Simulation summary

formula	theory	shortest C-Cu distance (adsorbate C, surface Cu) [Å]	shortest O-Cu distance (adsorbate O, surface Cu) [Å]	d_max(O-C) within the adsorbate [Å]	longest C-C bond length in the adsorbate [Å]	d_max(C-F) within the adsorbate [Å]
CF3C(O)CCO adsorbed on the Cu(111) surface	rev-vdW-DF2	2.16	2.04	1.25	1.55	1.36